Relaxed structures from a DFT study of interstitial H near the interface of SiO2 on GaN(1-100)

They can include metastable forms and reference structures, such as a clean host or a free molecule. Learned potentials proposed many of the starting structures, and made any amorphous part.

A periodic cell (Ga80H5N80O70Si35, charge -1), relaxed in HSE06:
270
Lattice="12.7344 0 0 0 10.3688 0 -0.7418 0.9081 25.2844" pbc="T T T"
N 10.875 4.683 0.437
Ga 1.413 2.704 0.641
Ga 10.902 2.707 0.624
N 4.563 4.814 0.644
N 7.7 4.59 0.719
N 1.379 4.693 0.694
Ga 10.927 7.917 0.692
Ga 7.722 8.006 0.708
Ga 1.356 8.098 0.671
N 10.831 9.869 0.696
N 4.575 10.006 0.712
Ga 4.58 2.859 0.829
Ga 4.508 8.046 0.774
N 1.369 9.94 0.898
N 7.687 9.975 0.913
Ga 7.725 2.673 0.965
Ga 12.479 5.386 1.494
Ga 2.916 0.242 1.632
Ga 12.515 0.204 1.564
N 12.51 2.173 1.579
Ga 9.326 5.347 1.562
Ga 2.944 5.452 1.599
N 9.316 7.294 1.649
N 12.512 7.318 1.629
Ga 9.333 0.194 1.748
N 2.981 2.204 1.684
Ga 6.149 5.418 1.658
N 2.921 7.378 1.683
N 6.132 7.363 1.681
Ga 6.092 0.238 1.794
N 9.398 2.14 1.758
N 6.108 2.178 1.849
Ga 12.508 2.796 3.417
N 2.958 4.78 3.449
N 9.333 4.759 3.439
N 12.491 4.757 3.381
Ga 12.512 7.996 3.441
Ga 2.952 2.82 3.495
Ga 9.362 2.807 3.542
N 6.139 4.785 3.502
Ga 2.93 8.021 3.49
Ga 6.133 7.983 3.518
Ga 9.333 7.953 3.482
N 2.983 9.969 3.519
N 12.467 9.951 3.476
Ga 6.137 2.832 3.614
N 6.124 9.934 3.588
N 9.325 9.911 3.554
Ga 1.343 5.411 4.344
Ga 1.347 0.213 4.36
Ga 7.738 0.21 4.447
Ga 10.929 0.208 4.426
N 1.349 2.178 4.39
N 10.949 2.168 4.433
Ga 4.528 5.425 4.402
Ga 7.751 5.408 4.397
Ga 10.935 5.401 4.359
N 10.933 7.347 4.415
N 1.347 7.362 4.424
N 4.526 7.367 4.438
N 7.738 7.352 4.432
Ga 4.526 0.231 4.459
N 4.528 2.189 4.471
N 7.76 2.172 4.467
Ga 1.353 2.816 6.216
Ga 10.931 2.817 6.248
N 1.353 4.775 6.208
N 7.748 4.773 6.247
N 10.924 4.773 6.222
Ga 1.36 8.005 6.249
Ga 10.939 7.994 6.245
N 1.36 9.959 6.232
Ga 4.539 2.829 6.276
Ga 7.752 2.818 6.28
N 4.547 4.783 6.253
Ga 4.533 8.004 6.266
Ga 7.74 7.997 6.262
N 7.738 9.95 6.285
N 10.923 9.947 6.27
N 4.541 9.955 6.29
Ga 2.939 5.42 7.142
N 2.939 2.183 7.159
N 6.149 2.186 7.181
N 9.342 2.182 7.2
N 12.51 2.178 7.17
Ga 6.15 5.416 7.157
Ga 9.343 5.409 7.161
Ga 12.509 5.414 7.152
N -0.21 7.366 7.216
N 2.941 7.372 7.215
N 6.134 7.366 7.183
N 9.346 7.361 7.173
Ga 2.938 10.594 7.164
Ga 6.136 10.596 7.171
Ga 9.338 10.593 7.172
Ga 12.518 10.589 7.162
Ga -0.232 2.825 8.986
Ga 2.95 2.826 8.972
Ga 6.154 2.832 9
Ga 9.332 2.825 9.029
N -0.23 4.783 9.006
N 2.945 4.785 8.984
N 6.16 4.785 9.007
N 9.342 4.775 9.012
Ga 6.132 8.006 9.012
Ga 9.357 8.006 8.994
N -0.214 9.955 9.006
N 2.947 9.961 9.004
N 6.135 9.957 9.001
N 9.336 9.962 9.01
Ga -0.19 8.007 9.059
Ga 2.946 8.015 9.06
N 1.36 2.17 9.874
N 4.555 2.178 9.88
Ga 1.362 5.446 9.914
Ga 4.547 5.431 9.882
Ga 7.758 5.398 9.944
N 7.753 7.35 9.875
Ga 1.37 10.572 9.941
Ga 4.54 10.585 9.914
Ga 7.725 10.616 9.886
Ga 10.935 10.6 9.913
N 7.729 2.204 9.966
N 10.925 2.192 9.952
Ga 10.92 5.404 9.957
N 4.539 7.382 9.992
N 10.943 7.359 9.962
N 1.391 7.391 10.091
Ga 1.37 2.865 11.645
Ga 4.545 2.839 11.673
N 1.355 4.828 11.729
N 4.554 4.797 11.69
Ga 7.766 8.029 11.653
N 10.94 9.948 11.734
N 4.524 9.953 11.739
N 7.713 9.973 11.687
Ga 7.707 2.828 11.821
Ga 10.934 2.842 11.783
N 7.781 4.77 11.812
N 10.899 4.791 11.816
Ga 4.569 8.018 11.85
Ga 10.95 8 11.779
N 1.378 9.926 11.769
Ga 1.403 8.006 12.016
N 2.942 2.22 12.529
N -0.171 2.142 12.622
N 9.331 2.141 12.649
N 6.244 7.327 12.619
Ga 9.318 10.576 12.598
N 6.084 2.134 12.735
Ga 2.978 5.406 12.665
Ga 6.139 5.37 12.66
N 9.315 7.418 12.659
Ga -0.21 10.541 12.696
Ga 6.125 10.539 12.672
Ga 2.953 10.607 12.724
Ga -0.22 5.364 12.756
Ga 9.336 5.437 12.822
N -0.248 7.319 12.918
N 3.099 7.366 13.114
H 9.361 2.41 13.632
Si 0.032 2.758 14.249
Si 2.888 2.854 14.168
O 2.879 4.438 14.164
O 5.978 4.4 14.189
O 6.092 9.53 14.195
O 9.158 9.77 14.196
H 2.879 10.273 14.208
Si 5.748 2.831 14.337
O -0.187 4.337 14.258
Si 6.37 7.961 14.261
Si 9.213 8.177 14.261
O -0.236 9.613 14.274
Si 12.144 8.076 14.521
O 9.462 5.057 14.608
O 1.501 2.294 14.788
O 4.265 2.346 14.827
Si 3.635 7.484 14.89
O 7.826 7.601 14.897
O 10.601 7.755 14.946
O 5.21 7.073 14.952
O 11.642 1.935 15.063
O 6.662 2.157 15.451
O 3.701 8.911 15.701
O 2.845 6.452 15.84
O 0.159 7.397 15.771
Si 9.357 4.73 16.177
O 7.9 4.144 16.512
Si 11.362 2.31 16.605
O 10.388 3.564 16.608
Si 7.261 2.719 16.837
O 8.234 1.5 17.176
O 0.029 2.719 17.272
O 9.595 5.886 17.28
Si 3.914 9.148 17.309
O 10.762 1.05 17.407
Si 0.107 7.583 17.391
Si 2.79 6.404 17.47
O 0.429 9.149 17.617
O 2.818 10.283 17.675
O 1.25 6.57 17.931
O 3.633 7.691 17.97
O 5.305 9.597 18.029
O 6.284 2.989 18.074
O 3.43 5.081 18.126
Si 9.362 1.107 18.218
O 11.49 7.282 18.194
Si 1.467 9.981 18.518
Si 10.121 6.556 18.649
Si 0.443 2.503 18.817
O 9.046 10.059 18.839
O 0.828 0.966 19.067
O 1.662 3.462 19.093
O 8.964 7.552 19.163
O 9.435 2.275 19.334
Si 3.112 4.038 19.335
O 4.162 2.829 19.414
Si 5.746 2.575 19.531
Si 5.655 9.855 19.623
O 1.876 9.021 19.721
O 6.062 1.033 19.816
O 11.97 2.943 19.77
Si 8.592 8.935 19.887
O 10.435 5.625 19.956
O 6.975 9.012 20.085
Si 10.611 2.416 20.444
O 4.344 9.587 20.546
O 6.412 3.418 20.744
O 3.111 4.733 20.776
Si 2.949 8.807 20.892
O 10.887 0.94 20.983
O 3.361 7.27 20.958
O 8.17 5.33 21.174
O 5.486 5.806 21.224
O 9.479 9.12 21.242
Si 9.771 5.099 21.35
O 10.114 3.522 21.496
Si 3.891 5.897 21.541
Si 6.699 4.782 21.56
O -0.602 9.065 21.811
Si 10.768 9.94 21.835
H 1.553 2.603 21.88
O 2.111 9.187 22.195
O 10.348 5.775 22.731
Si 0.639 9.425 22.854
O 0.438 11.028 23.041
O 3.493 5.754 23.109
Si 1.439 1.919 23.175
O 6.696 4.656 23.176
O 2.852 1.115 23.447
O 10.608 10.442 23.353
O 8.268 11.007 23.851
O 5.51 11.1 23.862
O 8.26 6.571 23.959
Si 9.865 6.454 24.137
O 5.622 6.783 24.143
O 0.545 8.552 24.191
Si 9.79 1.017 24.338
O 0.986 3.018 24.252
Si 6.891 5.823 24.275
Si 4.091 1.348 24.411
O 10.115 2.583 24.396
Si 4.03 6.582 24.382
O 10.408 7.917 24.399
O 3.467 8.057 24.506
H 7.031 8.704 24.479
Si 6.921 1.163 24.556
O 4.203 2.933 24.575
O 7.064 2.732 24.681
H 0.666 5.946 25.016

A periodic cell (Ga160H9N160O140Si70, charge +1), relaxed in HSE06:
539
Lattice="12.7344 10.3688 0 -12.7344 10.3688 0 -0.7418 0.9081 25.2844" pbc="T T T"
N -1.837 4.709 0.42
N -1.837 15.079 0.422
Ga -1.834 2.734 0.596
N 4.579 4.828 0.627
Ga 1.394 8.051 0.608
N -1.879 9.9 0.642
N -11.28 10.049 0.601
N 1.465 10.04 0.61
Ga -1.808 13.115 0.601
N 4.575 15.217 0.636
Ga 1.386 18.416 0.604
Ga 1.38 2.815 0.699
N -5.018 4.615 0.703
N 1.396 4.759 0.677
Ga -1.795 7.94 0.653
Ga -4.988 8 0.709
Ga 7.74 8.029 0.697
N 10.849 9.893 0.652
Ga 1.409 13.167 0.693
N -5.016 14.975 0.692
N 1.396 15.12 0.674
Ga -1.802 18.31 0.655
Ga -8.185 8.02 0.836
Ga 4.551 8.064 0.802
N -8.119 10 0.834
N 4.621 10.016 0.827
Ga 4.594 13.254 0.807
N -5.037 9.99 0.914
N 7.696 9.994 0.904
Ga 7.731 13.069 0.943
Ga -8.153 13.274 0.869
Ga -4.993 13.075 0.957
Ga -0.231 0.243 1.51
Ga -3.392 5.362 1.549
Ga -0.256 5.433 1.479
Ga -0.205 10.611 1.508
Ga -3.387 15.742 1.547
Ga -0.247 15.8 1.478
N -0.228 2.193 1.582
Ga 2.963 5.495 1.599
N -3.387 7.316 1.628
N -0.183 7.385 1.592
N -0.221 12.561 1.58
Ga 2.965 15.844 1.603
N -3.392 17.685 1.626
N -0.183 17.753 1.59
Ga -6.56 5.417 1.66
Ga 6.178 5.438 1.656
N -6.566 7.369 1.695
N 2.923 7.428 1.673
N 6.159 7.372 1.682
Ga -9.771 10.639 1.702
Ga -3.371 10.572 1.73
Ga 9.343 10.586 1.725
Ga 2.99 10.656 1.696
N -3.338 12.518 1.697
N 9.404 12.53 1.726
N -9.749 12.593 1.66
N 2.984 12.607 1.688
N 2.911 17.793 1.679
Ga 6.146 10.642 1.837
N -6.627 12.573 1.829
N 6.113 12.581 1.835
Ga -6.586 10.629 1.857
Ga -0.23 2.828 3.424
N -3.384 4.778 3.419
N -0.229 4.79 3.351
N 2.974 4.807 3.427
Ga -0.2 8.009 3.43
N -0.206 9.974 3.377
Ga -0.221 13.196 3.422
N -3.387 15.14 3.41
N -0.23 15.158 3.35
N 2.971 15.181 3.439
Ga -0.205 18.377 3.43
N -0.208 20.342 3.378
Ga -3.364 2.824 3.523
Ga 2.965 2.855 3.508
Ga -9.797 8.02 3.514
Ga -6.573 7.992 3.539
Ga -3.38 7.967 3.474
Ga 2.944 8.03 3.505
Ga 6.158 8.003 3.525
Ga 9.35 7.975 3.468
N -3.382 9.929 3.524
N 9.35 9.932 3.524
N -9.77 9.982 3.499
N 2.967 9.986 3.501
Ga -3.363 13.19 3.514
Ga 2.968 13.224 3.509
N -6.58 15.168 3.486
N 6.154 15.173 3.498
N -6.588 9.946 3.614
N 6.148 9.951 3.607
Ga -6.586 13.224 3.618
Ga 6.15 13.221 3.612
Ga 1.353 5.43 4.342
Ga -1.789 15.789 4.348
Ga 1.351 15.797 4.347
N -1.774 2.182 4.412
N 1.359 2.205 4.371
Ga -4.963 5.419 4.397
Ga -1.788 5.42 4.352
Ga 4.548 5.445 4.402
N -8.196 7.388 4.425
N -4.968 7.366 4.424
N -1.775 7.37 4.389
N 1.359 7.381 4.411
N 4.541 7.387 4.421
N 7.763 7.366 4.417
Ga -11.387 10.617 4.379
Ga -1.768 10.591 4.386
Ga 1.355 10.62 4.376
Ga 10.959 10.593 4.386
N -1.778 12.549 4.4
N -4.96 12.554 4.436
N 1.356 12.576 4.38
N 7.775 12.558 4.447
Ga -4.963 15.792 4.391
Ga 4.547 15.809 4.408
N -1.779 17.738 4.386
N 1.353 17.75 4.416
Ga -8.198 10.614 4.467
Ga -4.961 10.593 4.46
Ga 4.541 10.618 4.461
Ga 7.769 10.598 4.455
N -8.199 12.569 4.45
N 4.538 12.573 4.459
Ga -1.795 2.829 6.24
Ga 1.363 2.835 6.219
N -4.971 4.785 6.234
N -1.796 4.786 6.199
N 1.365 4.79 6.188
N 4.56 4.794 6.233
Ga -1.777 8.007 6.238
N -11.367 9.973 6.212
N -1.783 9.962 6.222
N 1.368 9.973 6.212
N 10.951 9.961 6.222
Ga -1.795 13.197 6.234
Ga 1.363 13.204 6.222
N -4.972 15.152 6.226
N -1.799 15.153 6.195
N 1.363 15.16 6.193
N 4.559 15.165 6.241
Ga -1.78 18.376 6.235
Ga -8.189 8.014 6.274
Ga -4.974 8.007 6.266
Ga 1.372 8.017 6.252
Ga 4.547 8.017 6.268
Ga 7.758 8.009 6.259
N -8.19 9.966 6.274
N -4.975 9.96 6.275
N 4.546 9.967 6.273
N 7.759 9.96 6.274
Ga -8.183 13.21 6.275
Ga -4.967 13.199 6.27
Ga 4.553 13.21 6.278
Ga 7.767 13.199 6.274
Ga 1.368 18.385 6.256
Ga -0.215 5.425 7.148
Ga 2.952 5.432 7.138
N -9.784 12.563 7.142
N 2.949 12.564 7.146
Ga -0.218 15.793 7.148
Ga 2.95 15.799 7.142
N -0.213 2.191 7.151
Ga -3.376 5.419 7.157
N -6.586 7.377 7.166
N -3.367 7.371 7.156
N -0.197 7.377 7.2
N 2.954 7.383 7.198
N 6.149 7.376 7.163
Ga -9.788 10.607 7.166
Ga -6.584 10.605 7.164
Ga -3.37 10.602 7.16
Ga -0.206 10.603 7.159
Ga 2.948 10.608 7.164
Ga 6.151 10.606 7.163
Ga 9.363 10.603 7.159
N -6.572 12.563 7.156
N -3.379 12.559 7.176
N -0.217 12.559 7.15
N 6.162 12.564 7.163
N 9.357 12.56 7.181
Ga -6.569 15.795 7.15
Ga -3.378 15.788 7.153
Ga 6.165 15.794 7.155
N -3.37 17.74 7.153
N -0.202 17.746 7.201
N 2.951 17.753 7.2
Ga -0.208 20.972 7.16
Ga -0.223 2.833 8.98
N -3.38 4.782 8.996
N -0.22 4.791 8.987
N 2.955 4.792 8.966
Ga -6.591 8.012 9.008
Ga -3.362 8.013 8.99
Ga 6.143 8.013 9.005
N -9.779 9.968 8.989
N -6.589 9.963 8.981
N -3.381 9.969 8.987
N -0.205 9.963 8.987
N 2.955 9.968 8.989
N 6.145 9.963 8.981
N 9.354 9.969 8.987
Ga -9.775 13.203 8.969
Ga -6.569 13.207 8.991
Ga -3.391 13.2 9.019
Ga -0.224 13.202 8.98
Ga 2.96 13.203 8.971
Ga 6.165 13.207 8.994
Ga 9.343 13.2 9.023
N -6.564 15.159 8.986
N -3.381 15.15 8.992
N -0.221 15.159 8.987
N 2.954 15.161 8.97
N 6.171 15.16 8.991
Ga -3.364 18.382 8.987
N -0.205 20.331 8.987
Ga -0.179 8.014 9.057
Ga 2.956 8.022 9.058
Ga -0.181 18.382 9.057
Ga 2.955 18.391 9.06
N -1.799 2.198 9.937
N 1.369 2.175 9.857
Ga -4.965 5.403 9.937
Ga 4.558 5.437 9.873
Ga 1.371 5.452 9.906
N -4.969 7.356 9.858
N -1.78 7.364 9.948
N 7.765 7.356 9.856
Ga -11.357 10.578 9.936
Ga -8.184 10.591 9.907
Ga -4.996 10.621 9.873
Ga -1.788 10.606 9.908
Ga 1.379 10.578 9.935
Ga 4.551 10.591 9.907
Ga 7.738 10.621 9.872
Ga 10.946 10.606 9.908
N 1.368 12.544 9.858
N -8.168 12.552 9.861
N -4.994 12.577 9.946
N -1.801 12.566 9.935
N 4.565 12.552 9.864
N 7.741 12.577 9.949
Ga -4.965 15.772 9.934
Ga -1.805 15.779 9.949
Ga 1.369 15.821 9.908
Ga 4.558 15.806 9.876
N -1.782 17.733 9.948
Ga -1.804 5.41 9.951
N -8.185 7.388 9.977
N 4.55 7.387 9.975
N 1.401 7.397 10.075
N 1.399 17.766 10.076
Ga 1.375 2.868 11.636
Ga -4.961 8.031 11.644
Ga 7.773 8.032 11.642
Ga 1.376 13.237 11.637
N 1.362 4.831 11.713
N 4.562 4.799 11.673
N -8.202 9.956 11.723
N -5.013 9.976 11.668
N -1.786 9.95 11.72
N 4.532 9.955 11.723
N 7.721 9.976 11.668
N 10.949 9.951 11.72
Ga -8.18 13.211 11.664
Ga 4.554 13.211 11.666
N 1.361 15.2 11.714
N 4.561 15.168 11.676
Ga -1.793 2.846 11.776
N -4.947 4.773 11.795
N -1.828 4.794 11.801
Ga -8.159 8.021 11.845
Ga -1.776 8.002 11.772
Ga 4.576 8.021 11.843
N -11.35 9.929 11.756
N 1.385 9.929 11.756
Ga -5.02 13.199 11.811
Ga -1.793 13.215 11.774
Ga 7.714 13.199 11.813
N -4.946 15.142 11.793
N -1.828 15.163 11.798
Ga -1.776 18.372 11.771
Ga 1.412 8.011 12.014
Ga 1.411 18.379 12.015
N -9.785 12.593 12.512
N 2.949 12.593 12.514
N -0.165 2.145 12.611
N -6.484 7.329 12.605
N 6.251 7.329 12.603
N -3.413 7.419 12.644
Ga -3.409 10.578 12.587
Ga 9.325 10.579 12.587
N -3.396 12.512 12.633
N -0.165 12.513 12.609
N 9.338 12.512 12.635
Ga -6.587 15.742 12.647
N -3.414 17.789 12.643
Ga -0.212 5.367 12.746
Ga 2.985 5.407 12.651
Ga -6.6 10.542 12.661
Ga -0.202 10.544 12.689
Ga 6.134 10.542 12.662
Ga -9.774 10.613 12.713
Ga 2.961 10.612 12.714
N -6.641 12.505 12.721
N 6.092 12.505 12.721
Ga -0.214 15.736 12.747
Ga 6.147 15.741 12.651
Ga 2.984 15.776 12.654
Ga -0.203 20.913 12.689
Ga -3.392 5.438 12.812
Ga -3.391 15.809 12.807
N -0.242 7.321 12.903
N -0.243 17.69 12.904
N 3.103 7.365 13.099
N 3.102 17.736 13.1
H -3.366 12.782 13.616
H 9.367 12.782 13.618
O 2.885 4.441 14.148
Si 0.04 2.761 14.241
O -0.182 4.34 14.245
Si -6.36 7.963 14.25
Si 6.374 7.961 14.248
Si -3.517 8.178 14.25
O -6.638 9.532 14.18
O 6.095 9.529 14.179
O -3.574 9.771 14.181
O 9.159 9.771 14.181
H -9.851 10.277 14.194
H 2.886 10.273 14.195
Si 0.038 13.128 14.239
Si -9.841 13.226 14.155
Si 2.893 13.226 14.157
O -0.183 14.707 14.244
O -6.749 14.771 14.172
O 2.883 14.81 14.151
O 5.987 14.77 14.176
Si -3.518 18.547 14.248
O -0.229 9.612 14.26
Si -6.982 13.203 14.326
Si 5.754 13.201 14.327
O -0.229 19.982 14.261
Si -0.586 8.076 14.508
Si -0.587 18.446 14.51
O -3.278 5.041 14.59
O -3.26 15.418 14.586
O 1.509 2.297 14.775
O -8.465 12.715 14.809
O 1.507 12.663 14.774
O 4.27 12.716 14.811
O -7.523 7.077 14.937
O 5.212 7.072 14.935
Si 3.638 7.479 14.88
O -4.905 7.6 14.883
O 7.83 7.598 14.881
O -2.129 7.754 14.931
Si 3.636 17.853 14.88
O -2.13 18.125 14.931
O -1.079 1.936 15.059
O -1.085 12.304 15.052
O 6.662 12.522 15.441
O -6.081 12.531 15.45
O -9.041 8.917 15.678
O 3.696 8.909 15.683
O 2.851 6.448 15.836
O 0.161 7.39 15.755
O 2.849 16.823 15.836
O 0.158 17.762 15.758
Si -3.381 4.721 16.161
Si -3.371 15.097 16.155
O -4.838 4.138 16.51
O -4.834 14.523 16.489
Si -1.364 2.315 16.599
O -2.348 3.56 16.599
Si -1.366 12.681 16.593
O -2.348 13.928 16.598
Si -5.466 13.099 16.824
Si 7.262 13.078 16.827
O -4.491 11.88 17.152
O 8.241 11.86 17.153
O 0.034 2.737 17.274
O -3.14 5.885 17.254
Si -8.838 9.166 17.283
Si 3.9 9.157 17.288
O 0.035 13.098 17.261
O -3.13 16.255 17.255
Si 0.095 7.587 17.372
O -1.962 11.422 17.404
O 10.776 11.423 17.408
Si 0.096 17.96 17.376
Si 2.782 6.414 17.465
Si 2.785 16.79 17.466
O 0.4 9.16 17.586
O -9.942 10.294 17.648
O 2.797 10.286 17.65
O 0.399 19.534 17.59
O 1.243 6.586 17.924
O 1.247 16.962 17.927
O -9.104 7.712 17.96
O 3.629 7.702 17.962
O -7.453 9.639 18.003
O 5.283 9.624 18.014
O 3.411 5.094 18.146
O 6.291 13.335 18.074
O -6.417 13.375 18.085
O 3.418 15.473 18.145
O -1.255 7.288 18.182
Si -3.372 11.468 18.194
Si 9.365 11.463 18.196
O -1.251 17.661 18.191
Si -11.293 9.992 18.485
Si 1.443 9.987 18.483
Si -2.622 6.553 18.622
Si -2.618 16.923 18.625
Si 0.435 2.511 18.819
O -3.705 10.045 18.795
O 9.045 10.04 18.806
Si 0.442 12.876 18.805
O 1.649 3.464 19.145
O -3.793 7.535 19.138
O -11.917 11.34 19.067
O 0.819 11.337 19.059
O 1.657 13.83 19.116
O -3.791 17.898 19.147
Si 3.108 4.032 19.336
O -3.31 12.616 19.335
O 9.418 12.618 19.33
Si 3.102 14.422 19.343
O -8.573 13.191 19.382
O 4.163 13.223 19.423
Si 5.743 12.948 19.531
Si -6.989 12.953 19.52
Si -7.1 9.874 19.592
Si 5.629 9.862 19.605
O 1.844 9.01 19.682
O 1.848 19.385 19.685
O -0.779 2.943 19.77
Si -4.181 8.924 19.832
Si 8.559 8.921 19.841
O -6.675 11.412 19.828
O 6.03 11.403 19.844
O -0.77 13.313 19.757
O -2.306 5.625 19.936
O -2.3 15.988 19.936
O -5.794 9.007 20.043
O 6.947 9.007 20.05
Si -2.139 2.411 20.43
Si -2.122 12.773 20.424
O -8.416 9.613 20.524
O 4.317 9.571 20.532
O 6.413 13.797 20.746
O 3.156 4.693 20.802
Si -9.805 8.821 20.844
Si 2.918 8.795 20.845
O -6.358 13.802 20.762
O 3.094 15.11 20.796
O 3.315 7.253 20.952
O -1.825 11.295 20.966
O 10.887 11.304 20.981
O 3.344 17.66 20.968
O -4.57 5.353 21.167
O 5.498 5.848 21.243
O -3.316 9.124 21.206
O 9.428 9.113 21.215
O -4.557 15.7 21.177
O 5.475 16.19 21.226
Si -2.971 5.099 21.323
Si -2.952 15.457 21.325
O -2.645 3.519 21.482
Si 3.896 5.901 21.527
O -2.624 13.878 21.484
Si -6.033 15.173 21.544
Si 6.695 15.168 21.544
Si 3.881 16.282 21.534
O -0.684 8.997 21.791
Si -2.024 9.925 21.788
O -0.668 19.384 21.777
Si -2.023 20.296 21.796
O -10.659 9.23 22.148
O 2.055 9.177 22.147
O -2.391 5.775 22.714
O -2.376 16.136 22.716
Si 0.579 9.3 22.797
Si 0.588 19.693 22.784
O 3.515 5.767 23.113
O -12.426 10.908 23.121
O 0.3 10.88 23.138
O 3.496 16.169 23.116
O -6.027 15.052 23.181
O 6.705 15.065 23.171
O -2.239 10.435 23.304
O 10.525 10.42 23.32
O -4.527 11.144 23.835
O 8.212 11.052 23.834
O -7.32 10.999 23.883
O 5.426 11.082 23.894
O 2.625 11.272 23.853
O -10.124 11.379 23.851
O -4.45 16.986 23.949
O -4.462 6.625 23.968
Si -2.856 6.473 24.107
O 5.637 6.83 24.139
Si -2.843 16.839 24.105
O 0.57 18.833 24.146
O -7.096 6.837 24.15
O 0.557 8.437 24.158
Si -5.83 5.864 24.257
Si -2.973 11.43 24.292
Si 9.744 11.406 24.291
Si -11.683 11.696 24.277
Si 1.093 11.665 24.27
Si -5.821 16.246 24.252
O -2.634 2.597 24.375
O 0.774 2.891 24.375
Si 4.047 6.622 24.365
O -2.289 7.929 24.378
O -2.654 12.995 24.371
O 0.779 13.225 24.376
H -7.457 13.345 24.41
Si 4.047 16.999 24.373
O -2.278 18.292 24.382
O -9.244 8.114 24.528
O 3.472 8.089 24.528
H 7.045 8.736 24.468
H -5.684 8.784 24.467
Si 6.859 11.548 24.546
Si -8.71 11.553 24.515
Si 4.029 11.68 24.504
O -8.488 13.228 24.523
Si -5.896 11.485 24.565
O 4.073 13.271 24.551
O -6.055 13.087 24.664
O 6.951 13.119 24.663
H 0.681 6.001 24.996
H 0.688 16.359 24.992
